Simulation summary

[PET-MAD-S 1.6 (machine-learned potential)] Ru5GeSi4 (P4/mmm): average volume per atom = 13 Å³/atom
[HSE06] Ga2Ti6BC (C2/m): isotropic aggregate VP = 7.635 km s⁻¹, shear sound speed (polycrystalline) = 4.676 km s⁻¹, ΘD (elastic) = 633.3 K
[SOGGA] AgYNa2I2Br4 (P1): E_f = -1.4 eV atom⁻¹
[DD-r2SCANH] ordered Cs0.5K0.5Br0.5I0.5 (R3m): computed band gap = 6.6 eV
[HSE12] ordered Sn0.25Ge0.75 (R-3m): DOS within ~0.2 eV of EF = 0.015 states/eV per atom
[r2SCAN] GaAl5P6 (P-4m2), at 1 GPa: mean κ_lat (T = 300 K) = 53.13 W m⁻¹ K⁻¹, κ_lat ⊥ c at 300 K = 61.59 W m⁻¹ K⁻¹, lattice contribution to the c-axis thermal conductivity at 300 K = 36.21 W m⁻¹ K⁻¹, directionally averaged lattice thermal conductivity at 300 K without isotope scattering = 53.82 W m⁻¹ K⁻¹
[CHGNet 0.3.0 (machine-learned potential)] inverse perovskite SnCa3O, ε_biax = +0.75% in the (111) plane (remark: without LO-TO splitting): ω_max(Γ) = 158 1/cm
[HSE03] ZrPtNiCu (Pmmm): computed band gap = 0.0 eV